At the HSE06 level, Hf on Si's site near the interface of monoclinic HfO2(001) on amorphous SiO2 (4-coordinated site (all O) in amorphous SiO2, 0.9 Å away from interface 2) (remark: one site in one model) shows a M_tot (spin) for charge state -2 of 0.00 μ_B, a d(Hf–O), shortest bond of the Hf atom, q = -2 of 1.984 Å and a partial charge of the hafnium atom from intrinsic atomic orbitals, charge state -2 of 1.10 e. According to HSE06, a C vacancy near the interface of SiO2 on 4H-SiC(1-100) (3.8 Å into the 4H-SiC from interface 2, at a site bonded to 4 Si) (remark: one site in one model) has a M_tot (spin) for charge state -1 of 1 μ_B, a closest Si–Si distance across the vacancy at charge -1 of 2.51 Å and a max. Hirshfeld spin per atom (Si, q = -1) of 0.22 μ_B.